WPb₂ [P6₂22] (at 0.5 GPa) was studied in GGA-PBE, where its density of states within about 0.2 eV of the Fermi energy equals 0.691 states/eV per atom. Within WC, CuCdC₂O₆ [R-3] is found to have a density of states within about 0.2 eV of the Fermi energy of 0.470 states/eV per atom, a spin polarization near E_F of -99.21 % and a largest local magnetic moment (spin contribution) of 0.568 Bohr magnetons.